Computed values

| Crystal | System | Theory | ZPVE [eV] |
|---|---|---|---|
| gaseous MoO2Et | name: ethyldioxomolybdenum | ωB97X-D3(BJ) | 1.918 |